| Formula | Symmetry | Functional | Density of states at the Fermi energy [per eV per atom] |
|---|---|---|---|
| Mg6PdZn | I4/mmm | r2SCAN | 0.31 |
| Sr2IrN | P4/mmm | r²SCAN+rVV10 | 0.53 |
| Mn₄Ta₅V | P4/mmm, #123 | r2SCAN | 0.41 |
| CaAgAs | P-62m | r2SCAN | 0.003 |
| Ti4ZnSnC2 | P-6m2 | r2SCAN | 0.32 |
| AgPd₁₂Y₃ | P4/mmm, #123 | r2SCAN | 0.66 |
| Ag₇InZn₅ | Imm2, #44 | r2SCAN | 0.26 |
| hexagonal BaS₃V | P6₃/mmc, #194 | r2SCAN | 0.43 |
| ScNiPt6 | P4/mmm | r2SCAN | 0.94 |
| CrIr₅V₂ | Pbam, #55 | r2SCAN | 0.43 |
| CrVZr | Imma, #74 | r2SCAN | 1.21 |
| AgPd₁₄Zn | Amm2, #38 | r2SCAN | 1.03 |
| GeMn₃Zr₂ | C2/m, #12 | r2SCAN | 0.74 |
| BaPRh | P2₁3, #198 | r2SCAN | 0.27 |
| AuNNbTi₂ | P4/mmm, #123 | r2SCAN | 0.47 |
| InNSr₄ | Cmcm, #63 | r²SCAN+rVV10 | 0.50 |